{"compound": "cubic IrRhP", "space_group": "F-43m, #216", "method": "r2SCAN meta-GGA", "enthalpy of formation [eV per atom]": -0.67}
{"compound": "hexagonal InIrTh", "space_group": "P-62m, #189", "method": "r2SCAN meta-GGA", "enthalpy of formation [eV per atom]": -0.87}
{"compound": "cubic Y3AsS3", "space_group": "Pm-3m, #221", "method": "r2SCAN meta-GGA", "enthalpy of formation [eV per atom]": -2.10}
{"compound": "rhombohedral Nb3Mg2Y2B12", "space_group": "R3m, #160", "method": "r2SCAN meta-GGA", "enthalpy of formation [eV per atom]": -0.60}
{"compound": "Ca2AuN", "space_group": "Cmcm", "method": "DFT (PBE)", "enthalpy of formation [eV per atom]": -0.80}
{"compound": "hexagonal TcTiGe", "space_group": "P-62m, #189", "method": "BEEF-vdW", "enthalpy of formation [eV per atom]": -0.58}
{"compound": "rhombohedral V2PbO7", "space_group": "R-3, #148", "method": "r2SCAN+rVV10", "enthalpy of formation [eV per atom]": -2.04}
{"compound": "orthorhombic AuPtMg", "space_group": "Pnma, #62", "method": "r2SCAN meta-GGA", "enthalpy of formation [eV per atom]": -0.59}
{"compound": "inverse perovskite PbBa3O", "method": "DFT (PBE)", "enthalpy of formation [eV per atom]": -1.39}
{"compound": "hexagonal Al4AcLa", "space_group": "P6/mmm, #191", "method": "r2SCAN meta-GGA", "enthalpy of formation [eV per atom]": -0.49}
{"compound": "Sr5La7Cu12O36", "space_group": "P-42m", "method": "r2SCAN meta-GGA", "enthalpy of formation [eV per atom]": -1.98}
{"compound": "orthorhombic VLiCs2O4", "space_group": "Cmc21, #36", "method": "r2SCAN meta-GGA", "enthalpy of formation [eV per atom]": -2.45}
{"compound": "hexagonal OsYSi", "space_group": "P-62m, #189", "method": "r2SCAN meta-GGA", "enthalpy of formation [eV per atom]": -0.67}
{"compound": "LaCuZnAs2", "space_group": "P3m1", "method": "r2SCAN meta-GGA", "enthalpy of formation [eV per atom]": -0.85}
{"compound": "tetragonal mercuric sulfate", "space_group": "I41/amd, #141", "method": "r2SCAN+rVV10", "enthalpy of formation [eV per atom]": -1.12, "lab value": "HgSO4 (Pmn21): formation enthalpy -704.17 kJ/mol (298 K)"}
{"compound": "rhombohedral TiKO2", "space_group": "R-3m, #166", "method": "DFT (PBE)", "enthalpy of formation [eV per atom]": -2.31}